Computed values

| Formula | Space group | Method | Clamped-ion permittivity ε$_∞$ computed with the r2SCAN functional |
|---|---|---|---|
| AuCsTe | Pmma, No. 51 | r2SCAN | 5.55 |